Simulation summary

r2SCAN predicts that orthorhombic ZrNi$_6$Ga$_6$ in Immm has a shear modulus of 79.2 GPa, an E of 204 GPa, a ν of 0.29, a crystal density of 8.44 g/cm3, a bulk modulus −V(∂P/∂V) of 161 GPa and an A^U of 0.15.
r2SCAN gives La2RuIr3Ge4 in P-4m2 an unscreened plasma frequency of 3.68 eV, an rms electron group velocity at E$_F$ of 4.53 ×10⁵ m/s, a λ × ρ$_0$ of 17.9 ×10⁻¹⁶ Ω m², an ω$_p$,min of 1.63 eV, a largest principal plasma frequency of 4.36 eV and a product of resistivity and electron mean free path along the most favourable axis of 13.1 ×10⁻¹⁶ Ω m².
r2SCAN gives monoclinic Zr$_3$ZnGa$_3$ in C2/m an unscreened plasma frequency of 2.59 eV, an rms electron group velocity at E$_F$ of 3.30 ×10⁵ m/s, a λ × ρ$_0$ of 26.1 ×10⁻¹⁶ Ω m², an ω$_p$,min of 2.17 eV, a largest principal plasma frequency of 3.11 eV and a product of resistivity and electron mean free path along the most favourable axis of 18.0 ×10⁻¹⁶ Ω m².
r2SCAN predicts that tetragonal Ni$_2$RhCu in I4/mmm has a density of electronic states at ε$_F$ of 0.96 per eV per atom.
r2SCAN gives tetragonal MgAg$_4$Ga$_2$ in I4/mmm an interband part of Im ε(ω) at a photon energy of 0.5 eV of 109, an interband part of Im ε(ω) at a photon energy of 0.75 eV of 90, an interband part of Im ε(ω) at a photon energy of 1 eV of 41, an interband part of Im ε(ω) at a photon energy of 1.25 eV of 42, an interband part of Im ε(ω) at a photon energy of 1.5 eV of 37 and an interband part of Im ε(ω) at a photon energy of 2 eV of 17.
r2SCAN+rVV10 gives rhombohedral Cs$_4$SrSn$_3$Se$_9$ in R3 a B/G of 1.85, a longitudinal wave velocity of 2.72 km/s, a transverse wave speed c$_T$ of 1.52 km/s, an average speed of sound of 1.70 km/s, a Debye temp. of 155 K and a minimum lattice thermal conductivity of 0.30 W/mK.
r2SCAN+rVV10 predicts that monoclinic C$_5$H$_6$N$_2$OSe in P2$_1$/c has a m$_h$* along b of 1.3 m₀, a m$_h$* (12° from c*) of 2.3 m₀ and a hole effective mass at 12 degrees from the crystallographic a direction of 4.7 m₀.
r2SCAN predicts that Mn17Si2C4 in P21/m has an average Bader volume of Mn of 11.1 Å^3, an average Bader volume of Si of 15.4 Å^3 and an average Bader volume of C of 9.7 Å^3.
r2SCAN+rVV10 predicts that monoclinic ScZrTe$_3$ in C2/m has a density of states at the Fermi energy including spin-orbit interaction of 0.50 per eV per atom.
r2SCAN gives monoclinic SnB$_2$S$_4$ in P2$_1$/c an average Bader volume of Sn of 24.1 Å^3, an average Bader volume of B of 3.6 Å^3 and an average Bader volume of S of 25.0 Å^3.
HSE06 gives triclinic Na$_2$AgPdBr$_6$ in P1 a computed spin-resolved band gap (one channel) of 1.27 eV.
r2SCAN+rVV10 predicts that hexagonal Ra$_3$MnN$_3$ in P6$_3$/m has a density of states at the Fermi energy including spin-orbit interaction of 0.27 per eV per atom.
r2SCAN predicts that triclinic Rb$_2$Pb$_4$O$_7$ in P$\bar{1}$ has a hole effective mass m$_h$* at 6° from the b* axis of 0.81 m₀, a m$_h$* (6° from c*) of 4.1 m₀ and a hole effective mass along a of 6.7 m₀.
r2SCAN gives Ca4IrPd in C2/c a ρλ figure of merit along the worst transport axis of 43.7 ×10⁻¹⁶ Ω m².
r2SCAN+U shifted to the HSE06 gap predicts that Rb3WCl2F6 in P-3m1 has a refractive index extrapolated to infinite wavelength of 1.57, a clamped-ion dielectric permittivity ε(∞) of 2.47, a refractive index n (λ = 589 nm) of 1.59, a birefringence in the long-wavelength limit of 0.004, a birefringence Δn at 589 nm of 0.003 and an energy at which direct absorption first reaches 1 per micrometre of 3.32 eV.
r2SCAN predicts that La2WCrC3 in Cm (remark: metallic, and in good metals electrons carry most of the heat) has a B/G of 1.62, a longitudinal wave velocity of 5.10 km/s, a transverse wave speed c$_T$ of 2.97 km/s, an average speed of sound of 3.29 km/s, a Debye temp. of 389 K and a minimum lattice thermal conductivity of 0.97 W/mK.